crystal & space group & system & theory & remark & result & experiment \\
\hline
cubic CsKAgGaF$_{6}$ & No. 216 & $\mathrm{Ba_{Cs}}$, 1/4 substitution & rev-vdW-DF2 & doubtful: the k-mesh, or the interpolation on it, may be too coarse & total spin moment m$_{s}$ of the cell 0.407 μB; highest spin magnetic moment among all atomic sites 0.023 μB & - \\
(10$\bar{1}$0)-oriented wurtzite indium(III) arsenide surface & - & thickness t = 14.9 Å & DFT-LDA & doubtful: it includes the strain energy of another functional's geometry & γ$_{surf}$ 0.56 J/m2 & InAs (F-43m): surface energy 0.43 J/m² (single crystal, (110) face, indentation) \\
(11$\bar{2}$0)-oriented delta-tungsten mononitride surface & - & thickness t = 4.3 Å & revPBE & doubtful: it includes the strain energy of another functional's geometry & γ$_{surf}$ 1.88 J/m2 & - \\
Cd2Zn2S3Te & P3m1 & (11-20) surface, 10.1 Å film & PET-OMAD-S+D3(BJ) (machine-learned potential) & - & γ$_{surf}$ 0.42 J/m2 & - \\
hexagonal BN (boron nitride) & No. 187 & $\mathrm{N_{i}}^{0}$, supercell of 36 atoms & rev-vdW-DF2 & - & total spin moment m$_{s}$ of the cell 1 μB; highest spin magnetic moment among all atomic sites 0.121 μB & - \\
(110)-oriented PtSn4-type IrSn$_{4}$ surface & - & thickness t = 8.5 Å & RPBE & doubtful & near-Fermi-level density of states (DOS, window half-width ≈ 0.2 eV) 0.477 states/eV per atom & - \\
β-silicon nitride & No. 176 & - & HSEsol & - & calculated band gap E$_{g}$ 5.68 eV & Si3N4 (amorphous): band gap 5.0 eV (approximate value) \\
HfNbO4 & Pmmn & (010) surface, 3.6 Å film & DFT (r2SCAN) & - & calculated band gap E$_{g}$ 0.00 eV & - \\
monoclinic Mg$_{2}$MnSe$_{3}$ & No. 12 & $\mathrm{Sb_{Se}}$ (site 2 of 2), 1/18 substitution & SevenNet-l3i5 (machine-learned potential) & - & substitution energy E$_{sub}$ 2.40 eV & - \\
monoclinic Si (silicon) & No. 12 & (001) face, film thickness: 14.1 Å, termination: H & HSE06@PBE & - & ionization potential (IP) 5.07 eV & - \\
(11$\bar{2}$0)-oriented rhombohedral ordered In$_{0.8}$Al$_{0.2}$P$_{0.4}$As$_{0.6}$ surface & No. 160 & thickness t = 8.5 Å & DFT (r2SCAN) & doubtful: it includes the strain energy of another functional's geometry & γ$_{surf}$ 0.60 J/m2 & - \\
HfTaV4 & R-3m & - & DFT (PBE) & - & mean atomic volume 15.7 Å³ per atom & - \\